DFT results

## Bi at the Σ7 (111) twist grain boundary in fcc Cu, one solute atom per 1.16 nm²
r²SCAN results
remark: not checked against measurements
free-surface segregation energy from a substitutional site in bulk Cu (negative if bound) (solute at its most stable site on either fracture surface): -2.78 eV